## amorphous Si3N4 film surface with NH2 and NH site densities of 4.3 and 4.3 nm⁻², respectively, bis(tert-butylimido)bis(dimethylamido)molybdenum adsorbed, surface cell area 2.33 nm²
r²SCAN+rVV10 results
remark: one patch of a glass that a learned potential made; the slab has a lower form
change in the cell's dipole moment on adsorption (positive if its positive end points outward): -0.17 e Å
zero-point correction to the adsorption energy: 0.03 eV
harmonic entropy of adsorption (250 °C, 1 bar): -213 J/(mol K)

## rearranged configuration of a-SiO2 with surface OH after HF adsorption at 5.5 molecules/nm², removal of one surface atom as SiF4(g), 1.45 nm² supercell
rev-vdW-DF2//r²SCAN+rVV10 results
remark: not checked against measurements; a rebuilt layer, which a real surface needn't reach; an upper bound; one patch of a glass that a learned potential made
removal energy (at the easiest site found, with any ligands taken from the surface): 3.34 eV

## O_3≡Si• defect near the interface of SiO2 on the polar faces of 4H-SiC, 4.6 Å into the amorphous SiO2 from interface 1, the Si face, (0001), of 4H-SiC against SiO2, total charge 0, reaction: Si• + H2O → Si-OH + H
r2SCAN results
remark: one path at one site in one model; not checked against measurements
reaction energy (final less initial state): -0.49 eV

## gaseous Y(NH2)2, name: diamidoyttrium
ωB97X-D3(BJ) results
Hirshfeld charge on the Y atom: 0.56 e
Hirshfeld charge on each amido ligand: -0.28 e
Hirshfeld spin population on the Y atom: 0.96
Hirshfeld spin population on each amido ligand: 0.02

## non-crystalline In-Ga oxide of metal composition In:Ga = 1:1, O atom (neighbours Ga at 1.88 Å (which has 4 O), In at 2.21 Å (6 O), In at 2.22 Å (6 O), In at 2.36 Å (6 O)), sample 3, generated by quenching, no defect introduced
r²SCAN ΔSCF results
remark: not checked against measurements; a learned potential made the glass
core-level O 1s binding-energy shift (relative to its element's mean in the defect-free film): 0.46 eV

## H-terminated Si(100)-(2×1), one H per surface dimer atom, tricarbonyl(trimethylenemethane)ruthenium adsorbed, in-plane cell area 1.18 nm², pressure of the gas 10 Pa
transition-state theory on ωB97M-V//r²SCAN+rVV10 results
remark: not checked against measurements
log10 of the equilibrium fractional coverage by the intact molecule, ignoring reactions (250 °C): -9.1

## non-crystalline InGaZnO4, O atom (bonded to 2 In, 1 Ga and 1 Zn; to 1 In, 1 Ga and 1 Zn without the defect; 2.72 Å from the defect) at interstitial H (charge -1; as H on metal; nearest metals Zn at 1.8 Å, In at 1.8 Å, In at 2.6 Å, In at 3.2 Å and Ga at 3.3 Å)
r2SCAN results
remark: such values missed their lab check; a learned potential made the glass; usually not the lowest form at this charge; includes a lasting rearrangement of the glass; the sign means little, as η is near 1
quadrupole coupling C_Q of ¹⁷O: -2.42 MHz
field-gradient asymmetry η: 0.96

## gaseous Zn4(dmae)4(Me)4, from the crystal with space group P42/n, 2 formula units per primitive cell
rev-vdW-DF2 results
dipole moment: 0.03 D
lowest harmonic wavenumber: 19 cm-1
mean Zn-O bond length: 2.004 Å
mean Zn-C bond length: 1.968 Å
mean Zn-N bond length: 2.250 Å

## polar orthorhombic (Pca21) Hf0.5Zr0.5O2 with La on 6.25% of the cation sites and compensating vacancies on 1.56% of the O sites, (001) film at -2% biaxial strain, one quasi-random Hf15Zr15La2O63 cell, single domain, axis 1 the long one and 3 along the polarization as counted from fluorite
r²SCAN+rVV10 results
clamped-ion elastic constant C33: 437 GPa

## amorphous indium gallium zinc oxide with an atomic ratio of In:Ga:Zn = 1:1:4, O atom (neighbours Ga at 1.87 Å (which has 4 O), Zn at 1.92 Å (4 O), Zn at 2.05 Å (4 O), In at 2.27 Å (6 O); 3.22 Å from the defect) at interstitial H (charge -1; as H on metal; nearest metals Ga at 1.5 Å, In at 2.3 Å, Zn at 2.5 Å, Zn at 2.5 Å and Zn at 3.1 Å)
HSE06 ΔSCF on r²SCAN geometries results
remark: not checked against measurements; a learned potential made the glass; usually not the lowest form at this charge; includes a lasting rearrangement of the glass; without the cell's charged background, about 0.2 eV higher per unit of positive charge
core-level O 1s binding-energy shift (relative to its element's mean in the defect-free film): 0.45 eV

## B- and P-doped silica glass with B:P:Si = 3:2:14 (simulated as Si28B6P4O75), one He atom, energetically preferred site in one glass model, centered 3.15 Å from the nearest atom of the unperturbed network, closest approach He–O at 3.16 Å
PBE0-D3(BJ) on r²SCAN+rVV10 geometries results
remark: not checked against measurements; the glass is a bond-switching model
solution energy (from the free gas, negative if bound): -0.06 eV

## 4H-silicon carbide, point defect V_{C}, global-minimum configuration found for each charge state
HSE06 results
remark: it may have changed its form; not checked against measurements
change in formation energy at -2% biaxial strain in the (001) plane (charge +1, Fermi level at the valence band top): -216 meV

## clean Ru(0001), reaction OMe* + H* → MeOH (ligand's removal by adsorbed hydrogen; following MeOH → OMe* + H*), 1.01 nm² supercell
RPBE//r²SCAN+rVV10 results
remark: not checked against measurements
activation barrier: 1.30 eV
reverse barrier (from the adsorbed products): 0.85 eV
overall barrier (largest rise from any state to a later one, desorption included): 1.30 eV

## Mg and Ge co-doped wurtzite GaN (16.7% and 16.7% of cation sites, respectively), fully relaxed, single Ga32Mg8Ge8N48 SQS
r²SCAN+rVV10 results
remark: not checked against measurements
lattice constant a: 3.197 Å
lattice constant c: 5.183 Å

## gaseous AuMe(OH2)
PBE0-D3(BJ) results
dipole moment: 4.27 D
HOMO energy: -6.50 eV
calculated HOMO-LUMO gap: 5.38 eV
zero-point energy: 159.2 kJ/mol
standard entropy at 298 K: 332 J/(mol K)
harmonic wavenumber of the strongest infrared band: 471 cm-1

## Cl dopant at the O site of amorphous In-Zn-O with cation ratio In:Zn = 1:5, O site, originally CN = 4 with r(O–Zn) = 2.00, 2.11 Å and r(O–In) = 2.15, 2.21 Å, E_C − E_F = 0, w.r.t. ½Cl2 and ½O2
DD-PBE0 results
remark: a learned potential made the glass; not checked against measurements; one site in one model
formation energy (charge +1): 1.41 eV